Computed values

Formula	Case	Theory	Remark	Energy barrier from the initial state to the transition state [eV]
Si4O5N2 on Si(001)	Si dangling bond (backed by three Si, a model of the Pb1 centre) near the interface, 1.0 Å into the Si from interface 2, total charge 0, reaction: Si-H → bare Si + H in a nearby bond	RPBE	one path at one site in one model; the same calculation in HSE06 missed its lab check	2.23